Computed values

(110) tetragonal ordered Zr0.5Ti0.5Pd surface (P4/mmm), d_slab = 8.7 Å by r²SCAN → density of states within about 0.2 eV of the Fermi level 1.001 states/eV per atom
CoPt3 (P4/mmm) by WC → density of states within about 0.2 eV of the Fermi level 1.143 states/eV per atom, mean Fermi velocity 3.779 10⁵ m/s, spin polarisation near the Fermi level -19.35 %, largest spin moment on one atom 2.009 μB [observed: CoPt3 (Cu3Au type, Pm-3m): ordered moment = 1.64 μB (for Co, atomically ordered)]